DFT results

According to MS-PBEl, Mn2CoGa in F-43m, cubic (under biaxial strain of +2.4% in the (111) plane, other dimensions fixed) has a DOS within ~0.2 eV of EF of 0.315 states/eV per atom, a mean carrier speed at the Fermi energy of 5.497 10⁵ m/s, a degree of spin polarisation around EF of 59.41 %, a highest spin magnetic moment among all atomic sites of 3.614 μB, an energy relative to the unstrained structure of 15.03 meV per atom and a mean in-plane stress σ∥ (positive = tensile) of 8.517 GPa. At the DFT-r2SCAN level, Hf4InB2P in P-6m2 shows a formation enthalpy of -0.76 eV/atom. At the LDA+SOC level, VSe in P63/mmc (-2.4% biaxial strain in the (0001) plane) (remark: not the ground state) shows a total magnetic moment per atom of 1.10 μB/atom. According to DFT-r2SCAN, AgHg2BS4 in I-4, tetragonal has a formation enthalpy of -0.28 eV/atom. According to DFT-r2SCAN, InGdPtGe2 in I-4m2, tetragonal has a C44 of -7.17 GPa and a highest spin magnetic moment among all atomic sites of 7.123 μB. According to DFT-PBEsol, RbCsMgBrCl3 in I4mm, tetragonal (under biaxial strain of +3% in the (001) plane, other dimensions fixed) (remark: without LO-TO splitting) has a top zone-centre optical mode of 284 cm⁻¹. According to DFT-HSE06, CsRbIn2Br6 in Cm has a calculated min. direct gap of 3.638 eV. At the DFT-HSE06 level, SnSi4Ge2C in Pm, monoclinic (under biaxial strain of +2% in the (001) plane) shows a frequency of the lowest Γ-point optical mode (negative values denote imaginary frequencies) of 59.23 cm⁻¹. According to r2SCAN+SOC, ZrNb3C2N2 in P3m1 (on the lattice of TaNb3C2N2) has a DOS within ~0.2 eV of EF of 0.557 states/eV per atom. According to DFT-PBEsol, ReAl5 in Amm2, orthorhombic has a DOS within ~0.4 eV of EF of 0.219 states/eV per atom and a highest zone-center phonon frequency of the computed cell of 432.0 cm⁻¹. According to DFT-PBEsol, SrPtP in P63/mmc has a C33 of 114.8 GPa, a C44 of 35.53 GPa, a Drude plasma energy ħω_p averaged over directions of 4.990 eV, a bare in-plane plasma frequency ωp,ab of 6.040 eV, a c-axis Drude plasma frequency of 1.323 eV and an orientation-averaged ρλ product of 14.72 10⁻¹⁶ Ω m². According to mBEEF, Pt2Fe5Pd in I4/mmm, tetragonal has an atomic volume of 13.2 Å3/atom. At the DFT-PBEsol level, TaNb3Rh4In2 in Amm2, orthorhombic shows an atomic volume of 16.5 Å3/atom. At the DFT-r2SCAN level, GeSi3 in P-4m2, tetragonal (under biaxial strain of -1.5% in the (001) plane) shows a calculated min. direct gap of 0.889 eV. According to AM05, Au2Sn in I4/mmm (remark: doubtful) has a mean carrier speed at the Fermi energy of 10.94 10⁵ m/s. According to HSE12, Ba2AlNbO6 in P4/mmm, tetragonal has a calculated band gap of 2.20 eV. According to PET-OMat-S+D3(BJ) (machine-learned potential), Sn3GeO8 in P-4m2, tetragonal (under biaxial strain of +1% in the (110) plane) has an energy relative to the unstrained structure of 1.498 meV per atom and a mean in-plane stress σ∥ (positive = tensile) of 1.801 GPa. At the PET-OMAD-S (machine-learned potential) level, MgCd2Sn in P4/mmm, tetragonal shows an atomic volume of 21.9 Å3/atom. According to DFT-r2SCAN, Ir4Cu3 in R3, rhombohedral has an atomic volume of 13.2 Å3/atom. At the SevenNet-0+D3(BJ) (machine-learned potential) level, NbIO4F2 in P1, triclinic shows a formation enthalpy of -1.76 eV/atom. According to DFT (LDA), BCl in P4_2/nmc, tetragonal has a calculated band gap of 2.68 eV. According to PET-MAD-S 1.6 (machine-learned potential), CdSiN2 in I-42d, tetragonal (remark: without LO-TO splitting) has a top zone-centre optical mode of 914 cm⁻¹. According to SevenNet-l3i5+D3(BJ) (machine-learned potential), CaMg5Se6 in C2/m, monoclinic (under biaxial strain of +1% in the (100) plane) has an energy relative to the unstrained structure of 1.514 meV per atom and a mean in-plane stress σ∥ (positive = tensile) of 1.141 GPa. At the MACE-MPA-0 (machine-learned potential) level, BaCdIn3 in I-4m2 shows a C44 of 12.57 GPa, a ν_VRH of 0.322, a longitudinal wave velocity of the polycrystalline aggregate of 2.777 km/s, a polycrystalline shear wave velocity of 1.423 km/s and a θD from elastic constants of 152.2 K.